Crystal  Symmetry  System  Method  Remark  Substitution energy [eV]
Ge1 S2  No. 137  point defect C_S, 1/16 substitution  HSE06+D3(BJ)  doubtful: it includes the strain energy of another functional's geometry  4.99